Computed values

Within r2SCAN+rVV10, a Zr atom (bonded to 3 N, H and 5 C, and to O of the surface) of intact adsorbed ZrCp(NMe2)3 on bare ($\bar{1}$11) surface of monoclinic ZrO$_{2}$ (0.75 nm⁻² coverage) is found to have a shortest Zr-N bond distance of 2.22 angstrom, a largest bond length d(Zr–N) of 2.34 angstrom, a r(Zr-H) of 2.30 angstrom, a shortest Zr-C bond distance of 2.60 angstrom, a largest bond length d(Zr–C) of 2.64 angstrom and an adsorbate–substrate bond distance d(Zr–O) of 2.13 angstrom.